harmonic transition-state theory on RPBE//rev-vdW-DF2 run on MoF₅* + SiH₃* → MoF₄* + SiH₃F* on Mo₃Si(110) (Si termination) (remark: a bond is so stretched that an adsorbate may be little more than its pieces) finished: log10 of the backward rate constant in s⁻¹ (300 °C, per site at unit coverages) = -3.4
rev-vdW-DF2 run on Cu(111) with adsorbed AlI (remark: this method missed its lab check) finished: adsorption energy (negative if bound) = -2.22 eV, formation energy (against Al(s), HI(g) and H2(g)) = -1.72 eV
HSE06 on r²SCAN geometries run on non-crystalline In–Ga–Zn oxide with [In]:[Ga]:[Zn] = 1:1:4, O atom (neighbours Zn at 1.95 Å (which has 4 O), Zn at 1.98 Å (5 O), Zn at 2.03 Å (5 O), Zn at 2.12 Å (4 O); 2.5 Å from the defect) at interstitial H (charge 0; as H on metal; nearest metals Zn at 1.7 Å, Zn at 2.0 Å, Zn at 3.0 Å, Zn at 3.2 Å and In at 3.3 Å) (remark: a learned potential made the glass; the structure isn't a minimum in HSE06; this form is never the stable one in HSE06) finished: net s spin on the atom (in its PAW sphere) = 0.005 electrons, net p spin on the atom (in its PAW sphere) = 0.139 electrons
GGA-PBEsol run on B2 nickel monoaluminide, Sn substituting for Ni (SnNi) (remark: not checked against measurements) finished: change in formation energy at a hydrostatic volume change of -1.5% = 244 meV, change in formation energy at a hydrostatic volume change of +1.5% = -237 meV, change in formation energy at -2% biaxial strain in the (001) plane = 215 meV, change in formation energy at +2% biaxial strain in the (001) plane = -236 meV, change in formation energy at -1% strain under uniaxial stress along [100] = 30 meV, change in formation energy at +1% strain under uniaxial stress along [100] = -36 meV
HSE06 on r²SCAN geometries run on non-crystalline In–Ga–Zn oxide with [In]:[Ga]:[Zn] = 2:1:1, O atom (of those within 4 Å) whose 1s level changes most at an O vacancy holding one H (charge +1) (remark: such values missed their lab check; a learned potential made the glass; some sites include a lasting rearrangement of the glass) finished: size of the quadrupole coupling C_Q of ¹⁷O (mean over the 4 sites where it's bonded to 3 In and 1 Ga) = 2.51 MHz
rev-vdW-DF2 run on subsurface N_i beneath Ni/Si-terminated NiSi(111), axes b < a < c, the most weakly bound atom of an adsorbed layer of 10.4 N atoms/nm² (8 per cell), with the others left on the surface, most stable site 2.15 to 4.3 Å deep (remark: this method missed its lab check on pure metals) finished: energy relative to N on the surface = 1.34 eV
HSE06 on r²SCAN geometries run on Rb interstitial in carbon-doped oxide (SiCOH) with CH3:Si = 2:3, Fermi level at mid-gap (remark: not checked against measurements; the glass is a bond-switching model) finished: most stable charge state = 1 e
rev-vdW-DF2//r²SCAN+rVV10 run on bare W(110) surface, H2 adsorbed on a full inhibitor layer of trimethoxy(propyl)silane (bound by Si(nPr)(OMe)3 → SiC5H13O2* + CH2O* + ½ H2; 2.0 per nm²), 1.48 nm² cell (remark: r2SCAN+rVV10 missed its lab check on layers' densities and losses; the reference surface relaxed to a lower form) finished: molecular adsorption energy (negative if bound) = -0.05 eV